formula  space group  theory  theoretical energy gap [eV]
YTe3  Cmcm  r²SCAN+D4  0.0